Simulation summary

According to HSE, a defect pair of a gallium monovacancy and a magnesium dopant on a gallium site in wurtzite GaN (space group P6$_{3}$mc, No. 186) (remark: the host may rearrange around Mg_Ga–v_Ga(+1); Mg_Ga–v_Ga can rearrange into a lower defect) has a net spin moment at charge +1 of 1 μ_B.
At the HSE level, SnKBr$_{2}$F (space group P2$_{1}$/m, No. 11) shows a calculated E$_{g}$ (1L) of 4.06 eV.